DFT results

Crystal & Space group & Case & Theory & Remark & Result \\
\hline
SrPt2B2C & I4/mmm, no. 139 & - & r2SCAN & - & (ρλ)_c 23.01 10⁻¹⁶ Ω m² \\
BeGaAlSe4 & I-4 & - & B3LYP+SOC & - & calculated band gap 2.8 eV \\
MgCd2S2Se & I-4m2, no. 119 & - & WC & - & enthalpy of formation -0.9 eV per atom \\
Na2ZnSiS2Se2 & Fmm2 & +2.4% biaxial strain in the (010) plane & PBEsol & without LO-TO splitting & maximum zone-center phonon frequency (no LO-TO splitting) 470 cm^-1 \\
MgIn2Se4 & I-42m, no. 121 & ε_biax = +0.8% in the (110) plane & HSE06 & without LO-TO splitting & maximum zone-center phonon frequency (no LO-TO splitting) 275 cm^-1 \\
InGeO3 & P-31m & - & PBEsol & - & one-third of the trace of the high-frequency dielectric tensor 4.251; directionally averaged long-wavelength refractive index 2.062 \\
YIr & P63/mmc, no. 194 & - & HSE06 & doubtful: it relaxed to a cell whose proportions differ from the given one's by over 8% & density of states within about 0.2 eV of the Fermi energy 0.432 states/eV per atom; average Fermi velocity 3.636 10⁵ m/s; Hill shear modulus 37.06 GPa; VRH Young's modulus 100.4 GPa; elastic stiffness constant C11 149.6 GPa; elastic stiffness constant C12 72.80 GPa \\
GaAlB2N4 & Amm2, no. 38 & - & r2SCAN & doubtful & me* 0.49 m0 \\
Se & C2/m & at 4 GPa & vdW-DF & - & lowest zone-center optical phonon frequency (negative if imaginary) 42.07 cm^-1 \\
HfTeF2 & R3m, no. 160 & - & PBEsol+D3(BJ)+SOC & - & enthalpy of formation -2.4 eV per atom \\
ReAlSn & I4mm, no. 107 & - & PBEsol & - & enthalpy of formation 0.0 eV per atom \\
Sn3Si4C3 & R3m, no. 160 & - & r2SCAN & - & enthalpy of formation 0.6 eV per atom \\
Ca2ZnPtN & P4/mmm, no. 123 & - & optB88-vdW & - & density of states within about 0.2 eV of the Fermi energy 0.436 states/eV per atom \\
Mg2Pb3S5 & R-3m, no. 166 & +1% strain applied along the [1-100] axis & r2SCAN & - & mean transverse strain ε_trans -0.297 % \\
HfGaSe & P4/nmm & - & r2SCAN & - & density of states within about 0.2 eV of the Fermi energy 0.413 states/eV per atom; Drude plasma energy ħω_p averaged over directions 4.792 eV; ωp (basal plane) 5.794 eV; ωp ∥ c 1.318 eV; orientation-averaged ρλ product 16.22 10⁻¹⁶ Ω m²; resistivity–mean free path product in the basal plane 11.51 10⁻¹⁶ Ω m² \\
Ba2ZnSeO6 & Fm-3m & - & GAM & without LO-TO splitting & maximum zone-center phonon frequency (no LO-TO splitting) 589 cm^-1 \\